Computed values

Formula & System & Method & Remark & Log10 of the reverse rate constant in s⁻¹ (400 °C) \\
\hline
clean tungsten (110) surface & reaction WCl5 → WCl4* + Cl* at a full inhibitor layer of butanethiol (bound by BuSH → C4H9* + S* + ½ H2; 2.7 per nm²), 1.48 nm² periodic slab, gas held at 10 Pa & transition-state theory on r2SCAN+rVV10 & not checked against measurements; from a constrained structure, not a true saddle; the inhibitors move aside, over an unknown barrier; the rate leaves out the wait in a deeper state, so may be far too fast; the top may be a constrained point on the way into the layer; with estimated vibrations & 2.7 \\